Computed values

iron molybdenum chloride FeMoCl6 in Cc | r2SCAN+U+rVV10 | energy of formation: -1.19 eV per atom